Simulation summary

F-doped silicon oxide (SiOF) with 7 at.% F (amorphous Si36F8O68 model), one He atom; r2SCAN on r2SCAN+rVV10 geometries (remark: not checked against measurements; the glass is a bond-switching model); incorporation energy at the lowest-energy site (relative to the isolated gas species, negative if bound, median of 5 supercells) -0.01 eV
hydrogenated amorphous silicon, with 10% H (modelled as H12Si108), one Ne atom; rev-vdW-DF2 on r2SCAN+rVV10 geometries (remark: not checked against measurements; a learned potential made the glass); incorporation energy at the lowest-energy site (relative to the isolated gas species, negative if bound, median of 5 supercells) 0.02 eV
Si36O75H6 model of amorphous SiO2 with a 1:6 OH-to-Si ratio, one He atom; rev-vdW-DF2 on r2SCAN+rVV10 geometries (remark: not checked against measurements; the glass is a bond-switching model); incorporation energy at the lowest-energy site (relative to the isolated gas species, negative if bound, median of 5 supercells) -0.06 eV
regular-density glassy SiO2 (structure created by bond switching), one CO molecule; PBE0-D3(BJ) on r2SCAN+rVV10 geometries (remark: not checked against measurements; the glass is a bond-switching model); incorporation energy at the lowest-energy site (relative to the isolated gas species, negative if bound, median of 5 supercells) -0.32 eV